First-principles data

Q: What does r2SCAN give for a Sn-on-P substitution in MgZnSi2P4 (No. 82) (sublattice concentration 1/16)?
A: The substitution energy is 2.48 eV.